Simulation summary

crystal & case & theory & remark & result \\
\hline
slab model of the tetragonal HfO$_{2}$ (100) surface (P42/nmc, free-standing, 8 cation layers) & indexed with a = 3.6 Å, b = 3.6 Å, c = 5.2 Å, 1 × (O → NH) per 37 Å² on each surface & HSE06 on r2SCAN+rVV10 geometries & not checked against measurements; it may have no barrier to the lower form; rough, as the bare film leaves this phase; only metastable & formation energy per NH replacing one O of the pristine slab, using NH$_{3}$ and producing H$_{2}$O (negative if favorable) 1.728 eV \\
B substituted at the W position in non-crystalline Ta$_{40}$W$_{35}$Si$_{25}$ & mean of the per-site values & r2SCAN meta-GGA & not checked against measurements; a learned potential made the glass; only 2 sites gave a value & energy of substitution with B and W chemical potentials taken from the bulk elements 0.42 eV \\
reaction Rh(CH2CHCH2)(CO)2* → Rh(CO)2* + CH2CHCH2* on Si-terminated MnP-type RhSi(011) (axes b < a < c) precovered with 20.2 Rh per nm² & 1.58 nm² of surface per periodic cell & harmonic transition-state theory on r2SCAN+rVV10//rev-vdW-DF2 & the same calculation in rev-vdW-DF2 missed its lab check on clean surfaces' barriers; an adsorbed state may be short-lived; it may split as it lands; the surface itself rearranges; may be too fast, as any rise to the separated fragments isn't counted & log₁₀ of the forward rate constant k$_{f}$ (s⁻¹) at 200 °C 11.5; log₁₀ of the forward rate constant k$_{f}$ (s⁻¹) at 300 °C 12.0; log₁₀ of the forward rate constant k$_{f}$ (s⁻¹) at 400 °C 12.3 \\
amorphous In-Zn-O with In:Zn = 1:5 & Zn atom (bonded to 4 O at 1.95 to 2.03 Å) (the higher in coupling of 2 such), defect-free, melt-quenched sample 4 & LAK on r2SCAN geometries & such values missed their lab check; a learned potential made the glass & zinc-67 quadrupolar coupling C_Q 14.5 MHz \\
stack of ZrO$_{2}$ (monoclinic, (010) orientation) between TiN(001) electrodes with its oxygen content raised by 5.5 atoms/nm² & Ti atom (bonded to 4 O at 1.75 to 2.09 Å and 2 N at 2.13 to 2.27 Å; bonded to the added O; 1.2 Å outside the electrode's outer plane) at interstitial O (2.5 Å into the monoclinic ZrO2(010) from the electrode's outer plane) in a stack & r2SCAN meta-GGA & one small model of the interface; includes a wider rearrangement of the stack; atoms move off their sites & Bader charge on Ti in the ground state 2.20 e \\
(2×2)-O_hcp/Ru(0001) at θ_O = 0.25 & N atom (bonded to 2 C and Hf; one of 2 alike) of intact adsorbed Hf(NEtMe)4, 0.57 nm⁻² coverage & r2SCAN ΔSCF on r2SCAN+rVV10 geometries & its lab check passed, but had no case like this & N 1s binding energy (referenced to the Fermi level, calibrated to one measured line) 397.86 eV \\
Al at the Mo(110)/Ti(0001) coincidence interface & Γ = 1/1.05 atoms/nm², 15:14 interface supercell, twisted by 0.4°, Ti lattice strained 1.4% and -0.6% & r2SCAN meta-GGA & this method missed its lab check; an idealized interface, with no sites tried inside the Ti; the partner has distorted; a lower, rearranged form isn't counted; may depend strongly on the coverage; the host has moments that may be an artifact & change in ideal work of separation per segregant atom, Rice-Wang thermodynamic model, segregant on the Mo fracture surface (negative if embrittling) -0.21 eV; change in work of separation per unit area (solute on the Mo fracture surface) -0.03 J/m^2 \\
amorphous InGaZnO4 with 6.9 OH per nm² & band of the antisymmetric Si-Cl stretch of Cl bonded to Si (3 modes per cell) at the reacting site before the step O-Si(SiCl3)Cl2* + H2O → O-Si(SiCl3)Cl(OH)* + HCl (earlier: Si2Cl6 binds at O-H and loses Cl as HCl; SiCl3 = trichlorosilyl), 1.2 nm² cell & DFT (PBEsol) & not checked against measurements; one small patch, and a learned potential made the glass & I$_{IR}$ per cell (E ⊥ surface) 120 km/mol \\
gaseous SbF4 & name: antimony tetrafluoride & binary-encounter-Bethe (BEB) theory on G0W0 levels//ωB97X-D3(BJ) & not checked against measurements & Maxwellian-averaged ionization rate coefficient at an electron temperature of 2 eV 2.9e-17 m³/s; Maxwellian-averaged ionization rate coefficient at an electron temperature of 3 eV 4.3e-16 m³/s; Maxwellian-averaged ionization rate coefficient at an electron temperature of 5 eV 4.6e-15 m³/s; Maxwellian-averaged ionization rate coefficient at an electron temperature of 10 eV 3.5e-14 m³/s \\
non-crystalline In$_{2}$O$_{3}$ & H atom (of a hydroxyl; nearest O at 1.028 and 1.56 Å; its O has In at 2.20 Å (which has 5 O), In at 2.27 Å (4 O), In at 2.27 Å (6 O)) at interstitial H (charge -1; as a hydroxyl; nearest metals In at 2.5 Å, In at 2.6 Å, In at 2.8 Å, In at 2.9 Å and In at 3.3 Å) & HSE06 on r2SCAN geometries & such values missed their lab check, which had only other elements; a learned potential made the glass; it may ionize in a larger cell; metals trap two of the electrons, and in HSE06 such forms are almost never as stable as charge +1 & ²H quadrupole coupling constant C_Q 0.144 MHz; asymmetry parameter η of the electric field gradient tensor 0.05 \\
zircon-type ZrSiO$_{4}$ & silicon–oxygen divacancy, charge -3, spin 1/2, about Cs symmetry, nucleus: Si with 4 O at 1.62 Å, 3.65 Å from the atom with the most spin & PBEsol on HSE06 geometries & - & Voronoi atomic spin population ρ 0.005 electrons \\
reaction Ir(cyclo[C(CHCH3)CHCHCHCH])(cod)* → Ir(cod)* + cyclo[C(CHCH3)CHCHCHCH]* on Al/Ir-terminated IrAl(110) & cod: 1,5-cyclooctadiene & harmonic transition-state theory on rev-vdW-DF2 & this method missed its lab check on barriers; an adsorbate's ring lies on the surface, and has nearly left its metal & log₁₀ of the forward rate constant k$_{f}$ (s⁻¹) at 200 °C 12.3; log₁₀ of the forward rate constant k$_{f}$ (s⁻¹) at 300 °C 12.6; log₁₀ of the forward rate constant k$_{f}$ (s⁻¹) at 400 °C 12.8 \\